Calculated properties

1. the gas-phase reaction TiCl4(PMe3) → TiCl4 + PMe3: PBE0-D3(BJ) Ti-P internuclear distance to the outgoing ligand in the undissociated reactant 2.609 Å, overall Wiberg-Mayer bond order between the leaving ligand and the rest of the complex 0.46, relaxed force constant of the cleaved bond, before cleavage 91 N/m, Σq_Bader over the atoms of the leaving ligand, reactant state 0.21 e, electronic dissociation energy to frozen fragments 146 kJ mol⁻¹